Computed values

At the HSE06 hybrid DFT level, potassium on the indium site in Al3InP4 (P-43m) (an ordered alloy) shows a closest potassium–phosphorus distance, charge state +3 of 3.04 Å, an off-center displacement of K (charge state +3) of 0.94 Å, a closest potassium–phosphorus distance, charge state +1 of 2.85 Å, an off-center displacement of K (charge state +1) of 0.59 Å, a closest potassium–phosphorus distance, charge state 0 of 2.81 Å and an off-center displacement of K (charge state 0) of 0.57 Å.